* CF2 on bare NiSi(010), Miller indices referred to the Pnma cell with b as the short axis, coverage 0.89 per nm², intact: r2SCAN+rVV10 (remark: not checked against measurements; the thin slab distorts; the surface is metastable, as it has a lower form; at best metastable, as a reacted form is lower in r2SCAN+rVV10; a bond of the surface opens) adsorption energy, negative when adsorption is favourable -2.78 eV
* entrance-channel complex of the gas-phase SiBr4 + AlCl3 → SiBr3Cl + AlBrCl2 exchange reaction, singlet: ωB97X-D3(BJ) interatomic distance R(Si-Br) for the bond cleaved during the reaction 2.25 Å, Si-Br MBO (bond broken on reaction) 1.01, interatomic distance R(Al-Cl) for the bond cleaved during the reaction 2.09 Å, Al-Cl MBO (bond broken on reaction) 1.18, Si–Cl separation for the bond created by the reaction 3.82 Å, Mayer bond order for the silicon–chlorine bond established in the course of the reaction 0.02
* solution-phase reaction HBr + Ga(OH)2(SbH2)(H2O) → GaBr(OH)2(H2O) + SbH3 (solvent: water), undissociated molecules at 1 mol/L in pure water, no explicit solvent: DLPNO-CCSD(T)/CBS//B3LYP-D4 plus ωB97M-V/SMD solvation (remark: checked against only a few measurements) reaction Gibbs energy ΔrG at 25 °C -68.1 kJ mol⁻¹
* gaseous Nb(NH2)5⁺, doublet, cation of: pentaamidoniobium: ωB97X-D3(BJ) Hirshfeld charge of the niobium atom 0.96 e, minimum Hirshfeld charge of any NH2 ligand -0.08 e, most positive Hirshfeld partial charge on a single amido (NH₂) ligand 0.24 e, integrated spin density on the Nb atom (Hirshfeld partitioning) -0.02, minimum Hirshfeld spin population on a single amido ligand 0.00, maximum Hirshfeld spin population on a single amido ligand 0.91
* amorphous In-Zn mixed oxide with a molar In-to-Zn ratio of 1:1, Zn atom (bonded to 4 O; 3.37 Å from the defect) at an O vacancy holding one H (charge -1; as H on metal; the missing O was bonded to 1 In and 3 Zn; nearest metals Zn at 1.8 Å, Zn at 2.1 Å, In at 2.2 Å, Zn at 2.4 Å and Zn at 3.3 Å): r2SCAN (remark: such values missed their lab check; a learned potential made the glass; it may ionize in a larger cell; metals trap two of the electrons, and in HSE06 such forms are almost never as stable as charge +1) QCC C_Q for Zn-67 -11.1 MHz, EFG asymmetry parameter η 0.57
* the gas-phase dissociative ionization e⁻ + P(NH2) → P⁺ + NH2 + 2 e⁻: B2GP-PLYP-D3(BJ)//ωB97X-D3(BJ) (remark: not checked against measurements; a ground state's spin is unsure) Eth (thermochemical, 0 K) 13.42 eV
* gaseous Ta(OH)2, name: dihydroxotantalum: PBE0-D3(BJ)//ωB97X-D3(BJ) (remark: not checked against measurements) vertical photodetachment energy of the anion 0.59 eV
* an isolated pair of neutral Mg and In atoms, lowest electronic state found, head-on collision, by centre-of-mass energy: scalar-relativistic MP2 (remark: not checked against measurements) distance of closest approach r0 at E = 1 eV 2.225 Å, distance of closest approach r0 at E = 3 eV 1.974 Å, distance of closest approach r0 at E = 10 eV 1.608 Å, distance of closest approach r0 at E = 30 eV 1.294 Å, distance of closest approach r0 at E = 100 eV 1.007 Å, distance of closest approach r0 at E = 300 eV 0.764 Å
* second intermediate in the aqueous cleavage of the Ge-Ge bond of Ge(GeH3)(OH)2-GeH3 (a cluster model of germanium) by water (helped by NH3), 3 further explicit waters, etchant at 1 mol/L, associative path; at this point: with the bond broken and a new group on the center: ωB97M-V/SMD//B3LYP-D4 intrinsic atomic orbital (IAO) charge on the Ge center 1.34 e, intrinsic atomic orbital (IAO) charge of the departing germanium -0.39 e
* ordered InAs0.25P0.75 (space group P-43m), F in an interstitial position (F_i), an ordered alloy: r2SCAN+rVV10 with HSE06 band edges + a hydrogenic model with r2SCAN's band mass (remark: a lower state may be missing) (0/−1) level relative to the valence band maximum 0.04 eV, (0/−1) level's depth below the conduction band minimum 1.11 eV
* Gd,Si-codoped polar orthorhombic (Pca2_1) HfO2 with Gd on 6.25% and Si on 3.12% of the cation sites and compensating vacancies on 1.56% of the O sites, stress-free, one quasi-random Hf29Gd2SiO63 cell: HSE06 (remark: not checked against measurements) average ion-clamped dielectric constant ε∞ 4.32
* dissociation of adsorbed CH3C(O)O into adsorbed CH3CO and O on Ir(111): harmonic transition-state theory on optB88-vdW//rev-vdW-DF2 (remark: the same calculation in rev-vdW-DF2 missed its lab check on barriers) log10 k_fwd (s⁻¹) at 200 °C -2.3, log10 k_fwd (s⁻¹) at 300 °C 0.2, log10 k_fwd (s⁻¹) at 400 °C 2.0, log10(k_rev/s⁻¹) at 300 °C, per site at unit coverages 3.3
* (101) face of alpha-cristobalite SiO2 carrying 4.9 hydroxyls per square nanometre as single silanols, N atom (bonded to 2 C and Ga) of intact adsorbed Ga(NMe2)3, coverage 0.61 per nm²: r2SCAN ΔSCF on r2SCAN+rVV10 geometries (remark: its lab check passed, but had no case like this; at best metastable, as a reacted form is lower) N 1s core ionization energy (relative to the vacuum level of the surface with no adsorbate, calibrated using one experimental peak) 403.65 eV
* amorphous In-Zn mixed oxide with a molar In-to-Zn ratio of 5:1, In atom (with a share of the trapped electrons; neighbours O at 2.09, 2.24, 2.30, 2.35 and 2.61 Å; nearest metal In at 2.83 Å; 2.66 Å from the defect) at interstitial H (charge -1; as a hydroxyl; nearest metals In at 2.4 Å, In at 2.7 Å, In at 2.7 Å, In at 2.7 Å and In at 2.8 Å): r2SCAN (remark: not checked against measurements; a learned potential made the glass; it may ionize in a larger cell; metals trap two of the electrons, and in HSE06 such forms are almost never as stable as charge +1; without the cell's charged background, about 0.2 eV higher per unit of positive charge; with the core hole its sign may differ) In 1s binding energy shift without final-state effects, relative to the In average in the defect-free film 0.35 eV, initial-state chemical shift of the In 1s XPS binding energy from the same atom's defect-free value 0.10 eV
* monoclinic HfO2 (space group P21/c), La on Hf's site, charge -1, atom: O with 2 Hf at 1.97 to 2.07 Å and 1 La at 2.26 Å, 2.3 Å from the defect: PBEsol ΔSCF on r2SCAN geometries (remark: such values missed their lab check) O 1s binding energy shift with respect to the corresponding site in the pristine bulk -0.58 eV, O 1s core-level shift with respect to the site-averaged pristine bulk value -0.82 eV
* amorphous indium gallium zinc oxide with an atomic ratio of In:Ga:Zn = 2:1:2, O atom (bonded to 1 In and 3 Zn at 1.96 to 2.21 Å), defect-free, quenched sample 4: r2SCAN with semicore states (remark: such values missed their lab check; a learned potential made the glass; the sign means little, as η is near 1) C_Q(¹⁷O) -3.43 MHz
* (111) surface of silicon with every outermost atom terminated by a single fluorine atom, etch step (*Si)SiF3 + HCl(g) → *SiH + SiClF3(g) (HCl breaking the last Si-Si back bond; once the site has reacted with 2 F2), 1.15 nm² cell: HSE06-D3(BJ)//r2SCAN+rVV10 (remark: an adsorbed atom starts beneath the surface; its k-points omit Γ, so the gap may be too wide; may include the relief of strain in an etched pit; other bonds change too; the product probably lies well above its usual form) computed band gap Eg of the thin slab after reaction (surface states included, any gas-phase product removed) 1.94 eV, highest occupied orbital energy ε_HOMO of the slab relative to E_vac (post-step, any volatile product removed) -7.21 eV, bottom of the slab's unoccupied states relative to vacuum at the end of the step, with any evolved gas removed -5.27 eV
* SiMe3(NEt2) adsorbed on bare monoclinic WO3(001), coverage 0.92 per nm², reacted: its Si on 1 O, rearranged, and in the adsorbate 1 Si-C bond opened and 1 C-N bond formed: r2SCAN+rVV10 (remark: not checked against measurements; electrons probably enter the slab's conduction band, so it's sensitive to the cell and method; other products may be lower) reactive adsorption energy from the gas (negative if exothermic) -2.36 eV
* indium gallium zinc oxide (space group P2/m), missing Zn atom (v_Zn), Ga and Zn ordered in rows, charge -1, spin 1/2, about Cs symmetry, nucleus: Zn with 4 O at 1.96 to 2.02 Å, 4.39 Å from the atom with the most spin: PBEsol on HSE06 geometries (remark: this charge is never the stable one; the isotropic part lacks core polarization) isotropic part of the zinc-67 hyperfine coupling -3.82 MHz, b(⁶⁷Zn) (hyperfine convention A∥ = a + 2b) 0.95 MHz
* gas-phase reaction ZrF2(OH)2 → ZrF(OH)2 + F: a collision-limit estimate on CCSD(T)//PBE0-D3(BJ) (remark: not checked against measurements) upper-bound log10 k(p→∞) at 200 °C, with k in s⁻¹ -54.5, upper-bound log10 k(p→∞) at 300 °C, with k in s⁻¹ -42.1, upper-bound log10 k(p→∞) at 400 °C, with k in s⁻¹ -33.4
* the gas-phase oxidative addition RhCl3 + NH3 → RhH(NH2)Cl3: CCSD(T)//ωB97X-D3(BJ) (remark: the same calculation in ωB97M-V missed its lab check on transition metals' reaction enthalpies; a ground state's spin is unsure; a large T1 diagnostic; a species has a lower, rearranged form) ΔHr(T = 298 K) 36.2 kJ mol⁻¹
* the gas-phase reaction Ni(CO)3(NCMe) → Ni(CO)3 + MeCN, NCMe: acetonitrile: ωB97M-V//PBE0-D3(BJ) (remark: this method missed its lab check; unsure, as CCSD(T) disagrees) BDE at 298 K 48.5 kJ mol⁻¹, Gibbs free energy of reaction at 298 K and 1 bar 8 kJ mol⁻¹, Gibbs free energy of reaction at 500 K and 1 bar -22 kJ mol⁻¹, Gibbs free energy of reaction at 700 K and 1 bar -52 kJ mol⁻¹
* H-covered Si(001)-2×1, reaction Si3H8(g) + H* → Si2H5* + SiH4(g) (exchange with a surface group; the molecule's Si atom gives one of its own H atoms to the leaving group, and takes the surface's) at a surface Ge atom next to Ge, 2.36 nm² cell: ωB97M-V//r2SCAN+rVV10 (remark: not checked against measurements) E_ads before reaction (negative = bound) -0.61 eV, net reaction energy including product desorption, from separated reactants to separated products -0.62 eV, energy of reaction from isolated reactants to adsorbed products, before any product desorbs -0.90 eV, E_des of the gaseous product 0.28 eV
* 3C-SiC:Sb (F-43m, 0.926% of C sites, [Sb] = 4.5×10²⁰ cm⁻³), periodic array of neutral dopants, at the undoped r2SCAN lattice, no spin-orbit coupling: r2SCAN (remark: not checked against measurements) rms electron–impurity matrix element times supercell volume at momentum transfer 1.44 Å⁻¹, 0.00 eV from the band edge 140 eV Å³
* the gas-phase dissociative electron attachment e⁻ + SiMe3(NC4H8) → SiMe3⁻ + NC4H8, ligand: pyrrolidino: B2GP-PLYP-D3(BJ)//ωB97X-D3(BJ) (remark: not checked against measurements) Eth (thermochemical, 0 K) 3.27 eV
* dissociation of adsorbed SiH2Cl into adsorbed SiHCl and H on Mo(321): harmonic transition-state theory on r2SCAN+rVV10//rev-vdW-DF2 (remark: the same calculation in rev-vdW-DF2 missed its lab check on barriers) log10 k_fwd (s⁻¹) at 200 °C 12.5, log10 k_fwd (s⁻¹) at 300 °C 12.6, log10 k_fwd (s⁻¹) at 400 °C 12.8, log10(k_rev/s⁻¹) at 300 °C, per site at unit coverages 8.4
* Mn at the Σ7 (21-30)[0001] symmetric tilt grain boundary in hcp Ru, 1.64 solute atoms per nm²: RPBE (remark: the same calculation in r2SCAN missed its lab check) most negative segregation energy among the sites, from the most stable site in bulk Ru (negative = attractive) -0.43 eV
* fluorosilicate glass (SiOF) with 7% F (modelled as Si36F8O68), one H2O molecule: transition-state theory on PBE0-D3(BJ) on r2SCAN+rVV10 geometries (remark: not checked against measurements; the glass is a bond-switching model; may hold only below about 10^4 Pa; uncertain by an order of magnitude or more; a real film may be far more permeable; in some cells one of the path's saddles is unconfirmed, so the barrier may be too low) common logarithm of the infinite-dilution permeability in mol m⁻¹ s⁻¹ Pa⁻¹ at T = 25 °C (median of 5 supercells) -17.4
* dysprosium sesquioxide (space group Ia-3), F in an interstitial position (F_i): DD-RSH-CAM (remark: a lower state may be missing; the host's gap may be too wide; this method missed its lab check; 4f levels left out) (0/−1) level relative to the valence band maximum 1.60 eV, (0/−1) level's depth below the conduction band minimum 5.13 eV
* stack of α-In2Se3 (fourfold side down), α-In2Se3 (fourfold side up) and α-In2Se3 (fourfold side down) (bottom to top) in AbBcA CbAaC BcCaB stacking, sites lettered from the bottom, anions in capitals: LDA (remark: not checked against measurements) VBM relative to the vacuum level above -6.405 eV, CBM vs. vacuum (top surface) -6.066 eV
* 4H-carborundum, B–F complex (B_C–F_C), 4H polytype, charge +1, spin 1/2, on the quasi-cubic site of C and the quasi-cubic site of C, about C1 symmetry, nucleus: Si with 3 C at 1.89 to 1.90 Å and 1 B at 1.96 Å, 6.32 Å from the atom with the most spin: r2SCAN on HSE06 geometries (remark: this charge is never the stable one; the isotropic part lacks core polarization) A_iso(²⁹Si) -26.6 MHz, ²⁹Si anisotropic hyperfine parameter b (with A∥ = a + 2b) -1.73 MHz
* reaction Mo(CH3C(CH2)(CH3)N)* → Mo* + CH3C(CH2)(CH3)N* on Si-terminated tetragonal MoSi2(112): optB88-vdW//rev-vdW-DF2 (remark: this method puts whole depositions too far uphill; the surface itself rearranges) ΔEr (each adsorbed species calculated separately) -0.04 eV